First-principles data

Compound, Case, Theory, Remark, Result
dicobalt hexacarbonyl tert-butylacetylene adsorbed on bare β-Ga2O3(010), "coverage 0.73 per nm², intact", r2SCAN+rVV10, "the surface is metastable, as it has a lower form", "substrate deformation energy E_def,sub 2.04 eV; energy cost of distorting the adsorbate from its free geometry to its adsorbed geometry 2.10 eV; adsorbate-surface interaction energy E_int at the adsorbed geometry -6.40 eV; dispersion component of the adsorption energy from the nonlocal correlation functional -0.92 eV"
amorphous In-Ga oxide (In:Ga = 1:1), "O atom (bonded to 3 Ga; 3.45 Å from the defect) at an O vacancy (charge 0; the missing O was bonded to 1 In and 2 Ga; nearest metals Ga at 1.5 Å, Ga at 1.7 Å, In at 2.3 Å, In at 3.5 Å and In at 3.6 Å)", HSE06 on r2SCAN geometries, such values missed their lab check; a learned potential made the glass, ¹⁷O quadrupolar coupling constant C_Q 3.28 MHz
antiparallel bilayer SnS2 sliding from AbC AcB to AbC BaC stacking, "biaxial strain of -4%, stacking sequence read from the bottom up, capital letters denote anions", optB86b-vdW, not checked against measurements, maximum interlayer shear stress 331 MPa
Al(111) with 25% of its top-layer atoms replaced by Ni, -, GGA-PBEsol, the clean slab's structure differs between functionals; the added element's arrangement is assumed, electron work function 4.05 eV
hydroxylated (001)-oriented monoclinic HfO2 surface with 7.6 × 10¹⁴ bridging OH/cm², "band of the antisymmetric Hf-O stretch of O bonded to three Hf (the 3rd highest in wavenumber of 3 such; one mode per cell) at the reacting site after the step O-H* + O-HfCl3* → (O)2HfCl2* + HCl (earlier: HfCl4 binds at O-H and loses Cl as HCl; one surface proton had also moved), cell area 1.1 nm²", GGA-PBEsol, the product may have lower forms, mean bond length ⟨r⟩ of the stretching bonds 2.000 angstrom
In-Ga-O in the amorphous phase (In:Ga at. ratio 3:1), "O atom (of a hydroxyl; neighbours In at 2.18 Å (which has 6 O), In at 2.20 Å (5 O), In at 2.33 Å (6 O); H at 0.971 Å; 0.97 Å from the defect) at interstitial H (charge +1; as a hydroxyl; nearest metals In at 2.7 Å, In at 2.7 Å, In at 2.8 Å, Ga at 3.1 Å and In at 3.5 Å), broadened by 1 eV, energy scale aligned to the experimental peak of ZnO", LAK with a full core hole on r2SCAN geometries, such values missed their lab check; a learned potential made the glass, onset energy of the oxygen K-edge NEXAFS spectrum at the 0.25 Mb level 533.62 eV; spectral centroid Ec of the oxygen K-edge absorption in the range 528 to 548 eV 539.21 eV; position of the 1st of 3 absorption peaks at the O K edge 535.6 eV; O K-edge XAS peak position (peak 2 of 3) 539.2 eV; oxygen K-edge NEXAFS peak position (3rd peak out of 3) 542.6 eV
reaction Cu(P(CH3)3)(Cp)* → Cu(Cp)* + P(CH3)3* on Al/Cu-terminated θ-CuAl2(101), -, RPBE//rev-vdW-DF2, -, TS energy vs. gas-phase reactant 0.24 eV
monoclinic (P21/c) ZrO2 where V occupies 6.25% of the cation sites and N occupies 3.12% of the anion sites, "unstressed, disorder represented by a single Zr30V2O62N2 quasirandom cell", r2SCAN+rVV10, not checked against measurements, energy above the polar orthorhombic phase (Pca2_1) -35.5 meV per formula unit
uncoated MgO(100) substrate, "ordered monolayer of the phosphonic acid C10H6F17O3P (R-PO(OH)2 → RPO3H* + H*, R = 1H,1H,2H,2H-perfluorodecyl, H* on a surface anion)", BEEF-vdW on rev-vdW-DF2 geometries, "not checked against measurements; a small difference, which magnifies errors", "incremental reaction energy per added molecule (2.84 → 3.25 nm⁻², negative if exothermic) -4.0 eV"
N dangling bond (backed by two Si) with Se in place of the N near the interface of SiO2 on Si3N4, 4.4 Å into the a-Si3N4 from interface 1, HISS, one site in one model; not checked against measurements, passivation reaction energy (negative if exothermic) exchanging atoms with trigonal Se and N2 molecules (Fermi level at mid-gap of amorphous Si3N4) -0.15 eV
aqueous-phase reaction of OH⁻ with Ge(GeH3)2F-GeH3 (Ge cluster model) that breaks the Ge-Ge bond, "3 additional explicit H₂O, etchant at 1 mol L⁻¹, associative reaction path", ωB97M-V/SMD//B3LYP-D4, "this method missed its lab check; no saddle was found, so a constrained structure stands in for it", "relative electronic energy of TS1 (Ge–O bond forming, separated reactants = 0) -31.0 kJ/mol; second-transition-state electronic energy ΔE measured from the isolated reactants (Ge–Ge bond scission) 6.6 kJ/mol"
c-BN, "antisite N on the B sublattice (NB), charge +1, spin 1/2, about C3v symmetry, nucleus: B with 4 N at 1.51 to 1.57 Å, 1.51 Å from the atom with the most spin, mean of 3 alike", HSE06, in a test radical the isotropic part was over 25% off the all-electron value, isotropic ¹¹B hyperfine coupling constant -16.8 MHz; A_dip(¹¹B) (A∥ = A_iso + 2A_dip) 2.56 MHz